[r²SCAN] LiMgTeI (P3m1): CBM effective mass = 0.22 m₀
[r²SCAN] LiAlTe2O8 (C2/m): CBM effective mass = 0.46 m₀
[GGA-PBEsol] NaCa2CsCl6 (R3): CBM effective mass = 0.43 m₀
[r²SCAN] RbScCdF6 (P312): CBM effective mass = 0.69 m₀
[GGA-PBEsol] Mg4SSe2Te (R3m): CBM effective mass = 0.20 m₀
[GGA-PBEsol] Cd2Zn2S3Se (Pmm2): CBM effective mass = 0.12 m₀
[GGA-PBEsol] InGaS2Se (Cm) (remark: doubtful: the gap is so narrow that the bands may be inverted): CBM effective mass = 0.14 m₀
[GGA-PBEsol] Zn2Si2SbAs3 (C2): CBM effective mass = 0.08 m₀
[GGA-PBEsol] In2GaP3 (Cmc21): CBM effective mass = 0.07 m₀
[GLLB-SC] YGaN2 (P-4m2): CBM effective mass = 0.24 m₀
[AM05] BaTl2S2Se2 (Cccm): CBM effective mass = 0.40 m₀
[r²SCAN] La2CuPS5 (Ima2) (remark: doubtful): CBM effective mass = 0.70 m₀
[HSE] RbCsI2Se6 (Pm): CBM effective mass = 0.40 m₀
[mTASK] BaTe3 (barium tritelluride) (Cmcm): CBM effective mass = 0.36 m₀
[GGA-PBEsol] SrCaO4 (C2): CBM effective mass = 1.15 m₀
[GGA-PBEsol] YAlWO6 (P312): CBM effective mass = 1.11 m₀
[HSE] Cd2Si2As3N (C2): CBM effective mass = 0.14 m₀
[r2SCAN+D3(BJ)] Ba2LaTaS6 (R-3): CBM effective mass = 0.47 m₀
[GGA-PBEsol] Mg2Si2PSb3 (C2): CBM effective mass = 0.26 m₀
[GGA-PBEsol] TlCdBiCl6 (P312) (remark: doubtful): CBM effective mass = 1.05 m₀
[r²SCAN] Sc2InGa3N6 (Pm): CBM effective mass = 0.23 m₀
[GGA-PBEsol] CaInAlCl6 (P312): CBM effective mass = 0.81 m₀
[TASK] Ba2AlTaO6 (P4/mmm) (remark: doubtful): CBM effective mass = 0.46 m₀
[mBEEF] CsRbThBaS4 (P2/m): CBM effective mass = 0.78 m₀